DFT results

Calculations on a Ga atom (bonded to 4 O at 1.82 to 1.87 Å) in amorphous oxide of In and Ga in the atomic ratio 1:5 (defect-free quenched configuration #7) with r2SCAN with semicore states (remark: such values missed their lab check; a learned potential made the glass) yield a quadrupole coupling C_Q of ⁷¹Ga of -16.6 MHz.